Simulation summary

formula, method, remark, result
surface reaction SiBr(CH3)3_ads → SiBr(CH3)2_ads + CH3_ads over Mo(110), r2SCAN+rVV10//rev-vdW-DF2, "the same calculation in rev-vdW-DF2 missed its lab check; the path may rise further; only an estimate, as no saddle converged; further bonds break past the saddle; the top lies below the separated reactants or products", transition-state energy relative to the adsorbed reactant 0.30 eV; TS energy vs. gas-phase reactant -0.64 eV
elementary step cyclo[C(C(CH3)2)CHCHC(CH3)CHCH]* -> cyclo[C(C(CH2)(CH3))CHCHC(CH3)CHCH]* + H* on the Ru(0001) surface, r2SCAN+rVV10//rev-vdW-DF2, the same calculation in rev-vdW-DF2 missed its lab check, transition-state energy relative to the adsorbed reactant 0.68 eV